DFT results

formula & case & method & remark & result \\
\hline
free-standing (101) slab of polar orthorhombic (Pca21) Hf0.5Zr0.5O2 with 8 cation layers & polar c axis, alternating Hf/Zr planes, 3 × (O → NH) per 37 Å² surface cell on each side & r2SCAN+rVV10 & not checked against measurements; it may have no barrier to the lower form; only metastable & relative change in interlayer spacing from the bulk value for cation layers 1 and 2 (layer 1 at the positive face of the polarisation) -8.1 %; relative change in interlayer spacing from the bulk value for cation layers 2 and 3 (layer 1 at the positive face of the polarisation) -5.5 %; relative change in interlayer spacing from the bulk value for cation layers 3 and 4 (layer 1 at the positive face of the polarisation) 0.7 %; relative change in interlayer spacing from the bulk value for cation layers 4 and 5 (layer 1 at the positive face of the polarisation) 1.5 %; relative change in interlayer spacing from the bulk value for cation layers 5 and 6 (layer 1 at the positive face of the polarisation) 0.6 %; relative change in interlayer spacing from the bulk value for cation layers 6 and 7 (layer 1 at the positive face of the polarisation) 6.3 % \\
amorphous InGaZnO_x (In/Ga/Zn molar ratio 2/2/1) & H atom (of a hydroxyl; nearest O at 1.004 and 1.61 Å; its O has Ga at 1.83 Å (which has 4 O), In at 2.16 Å (6 O)) at interstitial H (charge +1; as a hydroxyl; nearest metals Ga at 2.3 Å, Ga at 2.5 Å, Ga at 2.6 Å, In at 2.7 Å and In at 3.5 Å) & LAK on r2SCAN geometries & such values missed their lab check, which had only other elements; a learned potential made the glass; includes a lasting rearrangement of the glass & C_Q (e²qQ/h) of ²H 0.177 MHz; asymmetry parameter η of the electric field gradient tensor 0.09 \\